First-principles data

VNbRbCsN$_{4}$ [F$\bar{4}$3m] by r²SCAN (remark: doubtful: the cell and its end members may not have kept one structure) => mixing enthalpy with respect to F$\bar{4}$3m CsRbV$_{2}$N$_{4}$ and F$\bar{4}$3m CsRbNb$_{2}$N$_{4}$ 5.334 meV per atom